Calculated properties

Q: What does HSE give for the carbon-carbon pair (C_Al–C_Al) in alpha-Al2O3 (No. 167) (charge +3, spin 1/2, about C1 symmetry, nucleus: Al with 5 O at 1.82 to 1.99 Å, 1.99 Å from the atom with the most spin) (remark: the isotropic part lacks core polarization)?
A: The ²⁷Al principal hyperfine constant A_ii (smallest in magnitude) is -11.4 MHz, the ²⁷Al principal hyperfine constant A_ii (middle in magnitude) is -14.2 MHz and the principal ²⁷Al hyperfine coupling of largest magnitude is -14.5 MHz.

Task: estimate the HSE result for Si on Al's site next to Ti on Al's site in wurtzite AlN (P63mc) (charge -1, spin 3/2, about C1 symmetry, nucleus: Al with 4 N at 1.84 to 1.95 Å, 2.9 Å from the atom with the most spin) (remark: the isotropic part lacks core polarization).
Answer: ²⁷Al principal hyperfine constant A_ii (smallest in magnitude) -1.08 MHz, ²⁷Al principal hyperfine constant A_ii (middle in magnitude) -1.78 MHz and principal ²⁷Al hyperfine coupling of largest magnitude 6.04 MHz